{"formula": "product complex of the gas-phase protolysis Rh(EtCp)(chd) + N2H4 → Rh(NH2NH)(chd) + EtCpH", "case": "singlet; EtCpH: 1-ethylcyclopentadiene, chd: 1,3-cyclohexadiene", "xc": "PW6B95-D3(BJ)//ωB97X-D3(BJ)", "remark": "not checked against measurements", "enthalpy minus the summed enthalpies of the isolated reactants, all at 298 K [kJ mol⁻¹]": 115.3}